Calculated properties

1. clean Pt(111) surface, surface Pt atom (bonded to 9 Pt, and to C of the adsorbate; 0.1 Å above the adsorbate-free surface's top heavy atom) beside the adsorbed product of the step RuCp2 → Ru(C5H5)* + C5H5*, coverage = 0.94/nm2: r2SCAN+rVV10 (remark: the program warned about the relaxation's electronic state; the product may have lower forms) smallest bonded Pt–Pt distance 2.74 Å, maximum bond distance r$_{max}$(Pt–Pt) 2.86 Å, Pt(surface)-C(adsorbate) bond distance 2.09 Å